{"compound": "baddeleyite-type HfO2", "system": "point defect La_Hf, overall spin moment 1 μB when the defect charge is 0, 0 μB when it is -1", "method": "r2SCAN meta-GGA", "remark": "the host also self-traps holes; from an extrapolated curve; such barriers missed their lab check, and real ones can be far lower", "classical capture barrier from the configuration-coordinate curves (hole capture at charge -1) [eV]": 0.12, "Marcus capture barrier (hole capture at charge -1) [eV]": 0.16}